Computed values

Within LDA, a (100) slab of PdPb2 (~14 Å thick, outermost Pb replaced by Ge) is found to have a vacuum work function of 4.56 eV.